First-principles data

Within MS-B86bl, C1 Ge4 Si2 Sn1 (space group Pm) (remark: doubtful: it includes the strain energy of another functional's geometry) is found to have a ΔE_mix vs. Pm Ge4Si3C and Pm Ge4Sn3C of 86.23 meV per atom.